| Compound | System | Theory | Remark | Passivation reaction energy (negative if exothermic) exchanging atoms with O2 molecules and N2 molecules at a Fermi level at mid-gap of Al0.25Ga0.75N [eV] |
|---|---|---|---|---|
| O-substituted N dangling bond (three Ga back-bonds) near the Si3N4/polar Al0.25Ga0.75N interface | at a depth of 1.0 Å in Al0.25Ga0.75N, measured from interface 2 between its N face (000-1) and Si3N4 | HISS | one site in one model; not checked against measurements | -4.08 |